First-principles data

Compound	Case	Functional	Remark	Result
NbSn2 on Cd2SeTe(110)	-	r2SCAN	-	interface energy 0.78 J m⁻²
P63/mmc Tb(10-10) on C2/c Ba2ZnO3(001)	-	r2SCAN+rVV10	this method failed a lab check: work of separation	interface separation energy 1.44 J m⁻²
Y5Si3 on Si(111), with segregated Se	-	r2SCAN with HSE06 band edges	this method failed its lab check	Ec − EF at the interface 0.28 eV; EF − Ev at the interface 0.84 eV
HfS2(0001)/SiS2(100)	-	r2SCAN+rVV10 with HSE06 band edges	-	valence-band edge of HfS2 above that of SiS2 0.09 eV; conduction-band edge of HfS2 above that of SiS2 -1.94 eV
NiAl(110) on Ni2Si(100) (Co2Si structure)	-	r2SCAN+rVV10	-	work of interfacial separation per unit area 3.31 J m⁻²; work of adhesion (limited to the metal's work of cohesion) 3.31 J m⁻²; Young's contact angle 49 degrees; interfacial separation 1.67 Å
Al_Ge or Al_Si substitutional defect at the NiSi0.5Ge0.5(010)/Si0.5Ge0.5(001) interface	areal density 1.62 × 10¹⁴ cm⁻²	r2SCAN	the Fermi level reaches a band edge; an idealized interface; this method failed its lab check	electron barrier height 0.56 eV; p-type SBH 0.04 eV
Al2O3–largely disordered CaHf interface, with 4.5 interfacial O atoms per nm²	-	r2SCAN	a learned potential made the glass	work function of the separated electrode 2.857 eV
β-Al0.5Ga1.5O3/β-Al1.5In0.25Ga0.25O3 on β-Ga2O3(001)	-	a dielectric-dependent hybrid + spin-orbit coupling	-	conduction-band edge of β-Al1.5In0.25Ga0.25O3 above that of β-Al0.5Ga1.5O3 0.520 eV; calculated Eg(β-Al0.5Ga1.5O3) 5.391 eV; calculated Eg(β-Al1.5In0.25Ga0.25O3) 6.210 eV
Sb(0001)/MoB2(10−14) stack	-	r2SCAN+rVV10	-	work of interfacial separation per unit area 1.21 J m⁻²; work of adhesion (limited to the metal's work of cohesion) 0.60 J m⁻²; Young's contact angle 0 degrees; interfacial separation 2.26 Å
Pnma BiF3(100) on Pnma GaO2H(100)	-	r2SCAN+rVV10	-	interface separation energy 0.69 J m⁻²; d_min (film–substrate) 2.03 Å; dipole-induced potential shift at the interface 0.25 eV
W(110)/KBr(110) stack	-	r2SCAN+rVV10	this method failed a lab check: a work of adhesion's change between two substrates	work of interfacial separation per unit area 0.54 J m⁻²; work of adhesion (limited to the metal's work of cohesion) 0.54 J m⁻²; Young's contact angle 150 degrees
MoSi2(001)/ZnIn2Se4(100) interface	-	r2SCAN+rVV10 with HSE06 band edges	this method failed a lab check: a barrier's change between two metals on one substrate	Ec − EF at the interface 0.35 eV; EF − Ev at the interface 1.47 eV
Er5Ga3 on 4H-SiC(0001)	-	r2SCAN	-	interface energy 1.26 J m⁻²
RuAl(110)/AlAs(110) interface	-	r2SCAN+rVV10 with HSE06 band edges	this method failed a lab check: a barrier's change between two metals on one substrate	Ec − EF at the interface 0.79 eV; EF − Ev at the interface 1.19 eV
GaAs0.3125P0.6875/AlAs0.875P0.125 heterojunction on In0.375Ga0.625P(001)	-	HSE06 + spin-orbit coupling	-	conduction-band edge of AlAs0.875P0.125 above that of GaAs0.3125P0.6875 -0.242 eV; valence-band edge of GaAs0.3125P0.6875 above that of AlAs0.875P0.125 0.380 eV; calculated Eg(GaAs0.3125P0.6875) 1.795 eV; calculated Eg(AlAs0.875P0.125) 1.933 eV
interface between Dy0.7La0.3O1.5 and 4H-SiC	-	r2SCAN	a learned potential made the glass	gate insulator density ρ_ins 7.508 g cm⁻³; high-frequency dielectric constant of the insulator 3.966
Na(110)/Pd2Si(10−11) stack	-	r2SCAN+rVV10	-	work of interfacial separation per unit area 1.53 J m⁻²; work of adhesion (limited to the metal's work of cohesion) 0.53 J m⁻²; Young's contact angle 0 degrees; interfacial separation 1.64 Å
monolayer GaS on Pb(111)	-	r2SCAN+rVV10 with HSE06 band edges	this method failed a lab check: a barrier's change between two contacts, against spectra	Ec − EF at the interface 0.492 eV; EF − Ev at the interface 2.782 eV
TaIr3(100) on top of Mo3B2(100)	-	r2SCAN+rVV10	-	interface separation energy 5.51 J m⁻²; d_min (film–substrate) 2.17 Å; ΔΦ (TaIr3 relative to Mo3B2) 0.61 eV
P4/mmm MnPt(110) on Fm-3m CaF2(110)	-	r2SCAN+rVV10 with HSE06 band edges	this method failed a lab check: a barrier's change between two metals on one substrate	Ec − EF at the interface 3.18 eV; EF − Ev at the interface 6.31 eV
ZrRh3 on SiGe(001)	-	r2SCAN with HSE06 band edges	this method failed its lab check	Ec − EF at the interface 0.62 eV; EF − Ev at the interface 0.42 eV
Ti3Pd5 on Ge(111)	-	r2SCAN	-	interface energy -0.01 J m⁻²
Fm-3m Pt(111) on Cmc21 Mg2PN3(100)	-	r2SCAN+rVV10	-	d_min (film–substrate) 2.23 Å; dipole-induced potential shift at the interface 3.19 eV
Pd(111)/LaGaO3(100) stack	-	r2SCAN+rVV10	this method failed a lab check: a work of adhesion's change between two substrates	work of interfacial separation per unit area 1.42 J m⁻²; work of adhesion (limited to the metal's work of cohesion) 1.42 J m⁻²; Young's contact angle 104 degrees